AlH3(N(CH3)3) adsorbed on Al-terminated RuAl(100) precovered with 14.9 Al per nm², surface cell area 1.07 nm² / rev-vdW-DF2 (remark: a bond is so stretched that an adsorbate may be little more than its pieces; an adsorbed state may be short-lived; the layer is metastable) / net Bader charge of the adsorbate: -0.20 e / change in surface work function after adsorption: -0.69 eV / highest harmonic wavenumber of the adsorbate: 3045 cm^-1
HfO2, tetragonal, S.G. P42/nmc, 18.8% of cation sites occupied by Si, fully relaxed, single Hf26Si6O64 SQS / HSE06 on r2SCAN+rVV10 geometries (remark: the same calculation in r2SCAN+rVV10 missed its lab check; the monoclinic phase is strongly distorted; the tetragonal cell is distorted, and is tetragonal only on average) / E − E_mono: -19.5 meV per formula unit
gaseous OsCl, name: osmium monochloride / B2GP-PLYP-D3(BJ)//ωB97X-D3(BJ) (remark: not checked against measurements; includes a large, rough spin-orbit shift) / ionisation energy (vertical): 8.61 eV / adiabatic ionization energy: 8.60 eV / EA_v: 1.53 eV / EA (adiabatic): 1.75 eV
amorphous InGaZnO4 of low density (5.53 g/cm³), Zn atom (bonded to 5 O; to 4 O without the defect; 3.54 Å from the defect) at an O vacancy (charge +2; the missing O was bonded to 3 In and 1 Ga; nearest metals Ga at 2.1 Å, In at 2.4 Å, In at 2.4 Å, In at 2.6 Å and In at 3.1 Å) / HSE06 on r2SCAN geometries (remark: such values missed their lab check; a learned potential made the glass) / QCC C_Q for Zn-67: -27.3 MHz